formula, symmetry, system, theory, remark, result
Co2Al2SiGe, No. 74, -, r2SCAN, -, softest optical mode frequency at q = 0 (negative if unstable) 146.1 1/cm
KAuS, No. 63, -, MACE-MPA-0 (machine-learned potential), doubtful: it relaxed to a cell whose proportions differ from the given one's by over 8%, softest optical mode frequency at q = 0 (negative if unstable) 14.92 1/cm
AgIn5, No. 189, -, LDA, -, atomic volume 23.0 Å3/atom
LaAu2ZnGa, F222, -, PBEsol, -, unit cell dimension a 6.088 Å; length of lattice vector b 6.095 Å; crystal density 10.82 g cm⁻³; mean nearest-neighbour (NN) spacing 2.727 Å; average distance between Ga and its 4 nearest neighbours 2.576 Å
SrGa2P2, No. 194, on the lattice of SrAl2P2, r2SCANh, -, theoretical band gap 0.89 eV
LaAlTa2O8, No. 10, -, r2SCAN, -, avg. NN distance at the La site (6 neighbors) 2.377 Å
Rb6Au2IBr3, No. 5, -, r2SCAN, -, static k value 5.3
SrLaPd2Sb2, No. 164, -, HSE12s, -, theoretical band gap 0.00 eV